First-principles data

At the LAK with a full core hole on r2SCAN geometries level, an O atom (neighbours In at 2.11 Å (which has 5 O), In at 2.17 Å (5 O), In at 2.20 Å (5 O)) in amorphous mixed oxide of indium, gallium and zinc in the atomic proportions 5:1:6 (defect-free, melt-quenched sample 6, broadened by 1 eV, energy scale aligned to the experimental peak of ZnO) (remark: not checked against measurements; a learned potential made the glass) shows a maximum cross-section σ_max of the 1st of 3 O K-edge absorption peaks of 1.02 Mb, a maximum cross-section σ_max of O K-edge absorption peak 2 of 3 of 0.75 Mb and an O K-edge absorption cross section at the 3rd of 3 peaks of 0.44 Mb.

At the r2SCAN meta-GGA level, a Ga atom (bonded to 4 O; 2.99 Å from the defect) at interstitial H (charge -1; as H on metal; nearest metals Zn at 1.7 Å, In at 2.0 Å, Ga at 3.0 Å, In at 3.3 Å and Zn at 3.4 Å) in amorphous mixed oxide of indium, gallium and zinc in the atomic proportions 3:2:1 (remark: such values missed their lab check; a learned potential made the glass; usually not the lowest form at this charge; includes a lasting rearrangement of the glass) shows a ⁷¹Ga quadrupolar coupling constant C_Q of 27.1 MHz and an asymmetry ηQ of the quadrupole coupling tensor of 0.79.

At the HSE06 on r2SCAN+rVV10 geometries level, layered hexagonal phase of AlN containing zinc at 16.7% and zirconium at 16.7% of the cation sites, constrained to stay flat (Al32Zn8Zr8N48 SQS supercell, one configuration, coherent with wurtzite (0001) at -3% biaxial strain) (remark: not checked against measurements) shows an energy relative to the wz film of 505.0 meV per formula unit.

According to ωB97X-D3(BJ), gaseous CoCp(CO)(NMe3)⁺ (doublet, cation of: carbonyl(cyclopentadienyl)(trimethylamine)cobalt) has an E_ZPE of 5.965 eV.